Calculated properties

r2SCAN run on Ta7MnFe8Sb7Te [F-43m] finished: E_f = -0.13 eV per atom
r2SCAN, from the Fermi surface run on Sc2PSe [P4/mmm] finished: average plasma frequency ωp = 4.85 eV
r2SCAN run on Ba3Ir2O9 (barium iridium oxide) [R-3c] finished: net spin moment = 0.00 μB per atom
r2SCAN run on Mg3AuGa3 intermetallic [C2/m] finished: rms group velocity of electrons at the Fermi energy = 8.63 10⁵ m/s, plasma energy along the a direction = 3.96 eV, plasma frequency along the b axis = 7.02 eV, plasma frequency along the c axis = 4.36 eV
HSE06 run on K2RuOsO6 (potassium ruthenium osmium oxide) [R3] finished: calculated energy gap = 1.27 eV
HSE06 run on Cu2BeGeS4 [I-42m] finished: cell volume per atom = 17.3 Å³ per atom
r2SCAN run on DyScSe3 (dysprosium scandium selenide) [Pnma], (101) surface finished: surface energy per unit area = 0.63 J m⁻²
G0W0@r2SCAN run on cuprous telluride [P-3m1] finished: G0W0 electron lifetime at 2 eV = 9.1 fs, inelastic mean free path (IMFP) of 2 eV electrons from G₀W₀ = 10.8 nm, inelastic mean free path (IMFP) of 5 eV electrons from G₀W₀ = 2.7 nm, inelastic lifetime τ of 2 eV holes in the G0W0 approximation = 8.5 fs, G0W0 hole inelastic mean free path at 2 eV = 2.1 nm
a fit to the RPA's screening (on r2SCAN's bands) run on Li6WNiAs4 (lithium tungsten nickel arsenide) [I222] finished: inverse screening radius = 1.18 Å⁻¹
AMSET without the carriers' screening of phonons (r2SCAN's bands fitted to HSE06's, with spin-orbit coupling) run on Y3AgCuAuTe6 [P3], temperature: 900, bands: hse06, carriers: holes, doping: 19 finished: S (AMSET, p = 10¹⁹ cm⁻³, T = 900 K) = 386 μV/K, AMSET-calculated p-type power factor maximized over carrier concentration at 900 K = 13.8 μW/(cm K²), peak thermoelectric power factor (PF) for holes along the most favorable axis calculated with AMSET at 900 K = 14.4 μW/(cm K²), ratio of the maximum p-type power factor along the best axis to the worst-axis power factor at the same carrier concentration (AMSET, 900 K) = 1.1, peak p-type ZT at 900 K with an assumed lattice thermal conductivity = 0.74
r2SCAN+U run on YNi2ScO7 (yttrium nickel scandium oxide) [Imma] finished: mass density = 5.40 g/cm³, formation energy ΔEcp relative to the most competing phases = 57 meV per atom
r2SCAN run on FeNi2 [Immm], (101) surface finished: work function Φ = 4.98 eV
r2SCAN+U run on NiW2O6 (nickel tungsten oxide) [P42/mnm] finished: cell volume per atom = 11.1 Å³ per atom
G0W0@r2SCAN run on TiPdAu3 intermetallic [Cm], start: r²SCAN finished: G0W0 electron lifetime at 2 eV = 3.7 fs, inelastic mean free path (IMFP) of 2 eV electrons from G₀W₀ = 1.8 nm, inelastic lifetime τ of 2 eV holes in the G0W0 approximation = 10.8 fs, G0W0 hole inelastic mean free path at 2 eV = 2.0 nm, inelastic mean free path (IMFP) of 5 eV electrons from G₀W₀ = 1.0 nm
HSE06 run on C3H5NS2 [P-1] finished: calculated smallest direct gap = 3.82 eV
r2SCAN+U run on MnTiGeO5 [Pnnm] finished: net spin moment = 0.00 μB per atom
r2SCAN+U run on PbMnGeO5 [Pbam] finished: mass density = 7.28 g/cm³, formation energy ΔEcp relative to the most competing phases = 74 meV per atom
r2SCAN+rVV10 run on Sr6CoAl2Ta3O18 [Immm] finished: K0 = 194 GPa
r2SCAN+rVV10 run on Bi2HfO4Se [P21/c] finished: mass density = 9.80 g/cm³, formation energy ΔEcp relative to the most competing phases = 37 meV per atom, crystal binding energy relative to isolated atoms = 5.34 eV per atom
r2SCAN+rVV10 run on CsAg intermetallic [Fm-3m] finished: net spin moment = 0.00 μB per atom
r2SCAN run on Cu2BeTiSe4 (copper beryllium titanium selenide) [P-42m], temperature: 300 finished: c-axis κ_lat at 300 K from first-principles Boltzmann transport (r²SCAN) = 7.13 W/m-K
HSE06 run on Lu4V3IrB16 (lutetium vanadium iridium boride) [Pm] (remark: the magnetic order is undecided) finished: net spin moment = 0.00 μB per atom
Boltzmann equation in r2SCAN run on half-Heusler TiNiSn [F-43m] finished: r2SCAN BTE lattice thermal conductivity at 300 K, averaged over x, y and z = 17.69 W/m-K, lowest principal lattice thermal conductivity at 300 K from the phonon Boltzmann equation with r2SCAN force constants = 17.69 W/m-K, κL,max/κL,min at 300 K (r2SCAN, BTE) = 1.00, mean relative phonon linewidth at 300 K (BTE, r2SCAN) = 0.60 %, off-diagonal share of the lattice thermal conductivity at 300 K from r2SCAN Boltzmann transport = 0.00 %; vs expt.: thermal conductivity = 8 W/(m K) (half-Heusler, 298 K, total, approximate, steady state)
r2SCAN run on Mo4TcGeB2(114) surface [I4/mcm] finished: surface energy per unit area = 2.59 J m⁻²